DFT results

## low-density amorphous InGaZnO4 (4.75 g/cm³), H atom (of a hydroxyl; nearest O at 0.971 and 2.58 Å; its O has Zn at 2.08 Å (which has 4 O), Zn at 2.13 Å (4 O), In at 2.17 Å (5 O)) at interstitial H (charge -1; as a hydroxyl; nearest metals Zn at 2.5 Å, In at 2.6 Å, Zn at 2.6 Å, In at 3.0 Å and Zn at 3.0 Å)
LAK on r²SCAN geometries results
remark: such values missed their lab check, which had only other elements; a learned potential made the glass; it may ionize in a larger cell; metals trap two of the electrons, and in HSE06 such forms are almost never as stable as charge +1
electric quadrupole coupling constant C_Q of the ²H nucleus: 0.285 MHz
quadrupolar asymmetry: 0.05

## magnesium- and titanium-codoped wurtzite AlN, with 12.5% and 12.5% of cation sites occupied, respectively, unstressed, disorder represented by a single Al36Mg6Ti6N48 quasirandom cell
DFT (r2SCAN) results
remark: the same calculation in HSE06 missed its lab check
computed Eg (counting any defect levels): 1.7 eV

## the gas-phase reaction P(NEtMe)3 → P(NEtMe)2 + NEtMe
a collision-limit estimate on CCSD(T)//PBE0-D3(BJ) results
remark: not checked against measurements
log10 k∞ (s⁻¹), upper bound, 200 °C: -10.8
log10 k∞ (s⁻¹), upper bound, 300 °C: -5.3
log10 k∞ (s⁻¹), upper bound, 400 °C: -1.4

## gas-phase formation of MoHCl4 and SiHCl3 from MoCl5 and SiH2Cl2 via ligand exchange
PW6B95-D3(BJ)//ωB97X-D3(BJ) results
remark: not checked against measurements
298 K reaction enthalpy: -32.8 kJ/mol

## bond scission of adsorbed CH3N that gives CH3* and N* on nickel (111)
RPBE//rev-vdW-DF2 results
remark: not checked against measurements
reaction energy at infinite separation of the adsorbed species: 0.63 eV

## amorphous In-Ga-Zn oxide (In:Ga:Zn = 1:1:2), Zn atom (neighbours O at 1.81, 1.89 and 1.91 Å; nearest metal In at 2.99 Å; 3.75 Å from the defect) at an O vacancy holding one H (charge 0; as H on metal; the missing O was bonded to 3 In and 1 Zn; nearest metals Zn at 1.9 Å, In at 2.2 Å, In at 2.8 Å, In at 3.4 Å and Zn at 3.8 Å)
LAK on r²SCAN geometries results
remark: not checked against measurements; a learned potential made the glass; the isotropic part lacks core polarization; this form is never the stable one in HSE06
A_iso(⁶⁷Zn): -25.5 MHz
smallest-magnitude principal value of the ⁶⁷Zn hyperfine tensor: -21.3 MHz
⁶⁷Zn hyperfine coupling Ayy (intermediate-magnitude principal value): -25.6 MHz
largest-magnitude principal component of the zinc-67 hyperfine interaction: -29.6 MHz

## gas-phase dissociation PH2(tBu) → PH2 + tBu
ωB97M-V//ωB97X-D3(BJ) results
remark: not checked against measurements
0 K bond dissociation energy: 2.79 eV

## OH-terminated a-Al2O3 with 5.4 HCl/nm² adsorbed (rearranged structure), reaction HCl(g) → HCl(surface, split or whole), 1.11 nm² surface cell
r²SCAN+rVV10 results
remark: not checked against measurements; a rebuilt layer, which a real surface needn't reach; one patch of a glass that a learned potential made
mean ΔE_rxn from zero up to this coverage: -1.07 eV
mean ΔE_rxn from 3.6 nm⁻² up to this coverage: -0.73 eV

## bare TiN(100) surface, surface Ti atom (bonded to 5 N, and to O of the adsorbate; 0.1 Å below the adsorbate-free surface's top heavy atom) beside intact adsorbed BuOH, surface concentration Γ = 0.86 nm⁻²
PBEsol ΔSCF on r²SCAN+rVV10 geometries results
remark: its lab check passed, but had no case like this
Ti 2p3/2 relative binding energy (substrate line set to zero): 0.13 eV

## amorphous SiO2 with 4.1 OH per nm², reaction O-H* + MoO2Cl2 → O-MoO2Cl* + HCl at a full inhibitor layer of butanoic acid (bound by nPrCOOH + OH* → C4H7O2* + H2O; 3.4 per nm²), 1.45 nm² cell, gas at 10 Pa
transition-state theory on optB88-vdW//r²SCAN+rVV10 results
remark: not checked against measurements; an unconfirmed saddle; one patch of a glass that a learned potential made; the slab has a lower form; with estimated vibrations
activation energy for reaction out of the adsorbed state from the Arrhenius equation at 400 °C: 1.66 eV
log10 k_fwd (k_fwd in s⁻¹, adsorbed reactant) at 400 °C: 0.8
log10 of the rate constant of the reverse reaction in s⁻¹ at 400 °C: 11.8
log10 of the reaction probability per impingement at T = 400 °C: -10.6

## reaction SiCl3I(a) → SiCl3(a) + I(a) on δ-Ni2Si(100), Ni termination, b < a < c axis convention
RPBE//rev-vdW-DF2 results
remark: not checked against measurements
reaction energy at infinite separation of the adsorbed species: -1.48 eV

## bond cleavage in adsorbed Si3H8 yielding SiH3SiH2SiH2* + H* on the Mo/Si termination of tetragonal MoSi2(110)
r²SCAN+rVV10//rev-vdW-DF2 results
remark: the same calculation in rev-vdW-DF2 missed its lab check; it probably has a faster way to split
ETS − E(gas-phase reactant): -2.39 eV